First-principles data

Crystal; Space group; Case; Theory; Remark; Conduction-band effective mass [mₑ]
Al₂PAs; R3m, No. 160; -; r2SCAN meta-GGA; -; 0.32
BiSc₂SbSe₂Te₄; Pm, No. 6; -; TASK; -; 0.43
BiSbS₃; P2₁/m, No. 11; -; r2SCAN meta-GGA; -; 0.22
TiSi₃O₈; C222, No. 21; -; PW91; -; 3.21
CaPbHfTiO₆; I4̄, No. 82; -; DFT (PBE); doubtful; 1.07
Ge₂SeTe; Pmc2₁, No. 26; -; optB88-vdW; -; 0.24
Sn2SeS3; P-3m1; sheet, 1 layer; PBE+D3(BJ); -; 0.36
Ba₄SeS₇; P1, No. 1; -; WC; doubtful; 0.29